Calculated properties

Crystal & Space group & System & Theory & Remark & Result \\
\hline
ordered Mg$_{0.75}$Zn$_{0.25}$O & Pmm2, #25 & lithium substituting for zinc, +0.75% biaxial strain in the (010) plane ({0001} of the parent hexagonal lattice), 1 in 4 substituted & r2SCAN0 & doubtful & total spin magnetic moment of the cell 0.499 μB; largest local spin magnetic moment μ$_{spin}$ 0.090 μB \\
NbP$_{2}$O$_{7}$ & Pa$\bar{3}$, #205 & vanadium substituting for niobium, 1 of 4 replaced & LDA & - & total spin magnetic moment of the cell 3.548 μB; largest local spin magnetic moment μ$_{spin}$ 1.997 μB \\
RuAl$_{2}$ & I4/mmm, #139 & neutral hydrogen interstitial defect, 27-atom simulation cell & PBE & doubtful & total spin magnetic moment of the cell 0.103 μB; largest local spin magnetic moment μ$_{spin}$ 0.014 μB \\
Hf3ZrO8 & Pmm2 & Y substituting for Hf (site 2 of 2), 1 in 6 & optB88-vdW & doubtful & total spin magnetic moment of the cell 0.300 μB; largest local spin magnetic moment μ$_{spin}$ 0.031 μB \\
KLaTi$_{2}$O$_{6}$ & Cm, #8 & neutral missing oxygen atom (site 2 of 4), 30-atom simulation cell & PBE & doubtful: the moment doesn't fit the electron count, so bands are partly filled on this k-mesh & total spin magnetic moment of the cell 1.25 μB; largest local spin magnetic moment μ$_{spin}$ 0.109 μB \\
diaboleite (H$_{4}$Pb$_{2}$CuO$_{4}$Cl$_{2}$) & - & neutral missing oxygen atom, 26-atom simulation cell & PBE+U & doubtful & total spin magnetic moment of the cell 0.000 μB; largest local spin magnetic moment μ$_{spin}$ 0.702 μB \\
ordered Ge$_{1.5}$Si$_{1.5}$N$_{4}$ & R3, #146 & antimony substituting for germanium, 1 of 6 replaced & PBE+D3 & doubtful & total spin magnetic moment of the cell 0.999 μB \\
ordered MnS$_{0.5}$Se$_{0.5}$ & R$\bar{3}$m, #166 & neutral missing manganese atom, 28-atom simulation cell & PBEsol & doubtful: the moment doesn't fit the electron count, so bands are partly filled on this k-mesh & total spin magnetic moment of the cell 4.003 μB; largest local spin magnetic moment μ$_{spin}$ 3.992 μB \\
6H-SiC & - & phosphorus substituting for silicon (site 2 of 3), 1 of 24 replaced & LDA & doubtful & total spin magnetic moment of the cell 0.006 μB; largest local spin magnetic moment μ$_{spin}$ 0.000 μB \\
ordered CdS$_{0.5}$Se$_{0.5}$ & P3m1, #156 & phosphorus substituting for selenium, 1 of 9 replaced & HSE06 & doubtful & total spin magnetic moment of the cell 1 μB \\
GaAlAs2 & P3m1 & neutral As vacancy (site 2 of 6), 48-atom cell & PBEsol & doubtful: the moment doesn't fit the electron count, so bands are partly filled on this k-mesh & total spin magnetic moment of the cell 0.778 μB; largest local spin magnetic moment μ$_{spin}$ 0.048 μB \\
SnPt$_{2}$S$_{6}$ & - & bromine substituting for sulfur (next to 1 Pt and 2 Sn) in a sheet, 1 of 18 replaced & r²SCAN & - & total spin magnetic moment of the cell 1 μB; largest local spin magnetic moment μ$_{spin}$ 0.395 μB \\
Co$_{3}$O$_{4}$ & I4$_{1}$/amd, #141 & nickel substituting for cobalt (6-fold site), 1 of 12 replaced & PBEsol & doubtful: a reported test of magnetic order or of stability may not show what is said of it & total spin magnetic moment of the cell 10.99 μB \\
RbScO$_{2}$ & P6$_{3}$/mmc, #194 & calcium substituting for scandium, 12.5% Ca doping, -4.5% biaxial strain in the (0001) plane & r²SCAN & doubtful & total spin magnetic moment of the cell 0.000 μB; largest local spin magnetic moment μ$_{spin}$ 0.000 μB \\
Zn$_{2}$SiGeAs$_{4}$ & I$\bar{4}$, #82 & bismuth substituting for germanium, 1 of 4 replaced & r²SCAN & doubtful & total spin magnetic moment of the cell 0.111 μB; largest local spin magnetic moment μ$_{spin}$ 0.009 μB \\
TiSiC2 & P3m1 & Bi substituting for Si (site 1 of 3), 16.7% Bi & revPBE & doubtful: the moment doesn't fit the electron count, so bands are partly filled on this k-mesh & total spin magnetic moment of the cell 0.757 μB; largest local spin magnetic moment μ$_{spin}$ 0.241 μB \\
beta-Si$_{3}$N$_{4}$ & P6$_{3}$/m, #176 & aluminum substituting for silicon, x_Al = 5.56% & PBEsol & doubtful: the moment doesn't fit the electron count, so bands are partly filled on this k-mesh & total spin magnetic moment of the cell 0.703 μB; largest local spin magnetic moment μ$_{spin}$ 0.110 μB \\
K$_{2}$CaC$_{2}$O$_{6}$ & R$\bar{3}$m, #166 & strontium substituting for potassium, 1 of 8 replaced & PBE & - & total spin magnetic moment of the cell 1 μB; largest local spin magnetic moment μ$_{spin}$ 0.033 μB \\
Sc$_{3}$AlIn$_{2}$N$_{6}$ & P31m, #157 & neutral native nitrogen interstitial, 36-atom simulation cell & r2SCAN+D3(BJ) & - & total spin magnetic moment of the cell 1 μB; largest local spin magnetic moment μ$_{spin}$ 0.221 μB \\
In6Ga2PAs7 & Pm & Ge substituting for As (site 2 of 7), 1 in 14 & LDA & doubtful: the moment doesn't fit the electron count, so bands are partly filled on this k-mesh & total spin magnetic moment of the cell 0.505 μB; largest local spin magnetic moment μ$_{spin}$ 0.134 μB \\
ordered GeS$_{0.5}$Se$_{1.5}$ & C2, #5 & arsenic substituting for selenium (site 1 of 2), x_As = 4.17% & r²SCAN & - & total spin magnetic moment of the cell 1 μB; largest local spin magnetic moment μ$_{spin}$ 0.345 μB \\
Al$_{7}$AsSb$_{6}$ & R3m, #160 & neutral missing aluminum atom (site 2 of 7), 42-atom simulation cell & r²SCAN & doubtful: the moment doesn't fit the electron count, so bands are partly filled on this k-mesh & total spin magnetic moment of the cell 1.222 μB; largest local spin magnetic moment μ$_{spin}$ 0.268 μB \\
SiGe5N8 & Pm & neutral Ge vacancy (site 1 of 5), 28-atom cell & PBEsol+D3 & doubtful: the moment doesn't fit the electron count, so bands are partly filled on this k-mesh & total spin magnetic moment of the cell 3.603 μB; largest local spin magnetic moment μ$_{spin}$ 0.875 μB \\
ReNCl$_{4}$ & I4, #79 & neutral missing rhenium atom, 24-atom simulation cell & PBE & - & total spin magnetic moment of the cell 1 μB; largest local spin magnetic moment μ$_{spin}$ 0.427 μB \\